We ran r²SCAN on Ac2Cu2O5 (Cmcm) and found that its max. atomic moment is 0.47 Bohr magnetons, its volume magnetization μ_0M is 0.00 T and its min(E_non-FM) − E_FM is -53 meV per magnetic atom. When LaNiBi2 (P21/m) is calculated with r²SCAN, the atomic volume is 26.4 Å³/atom.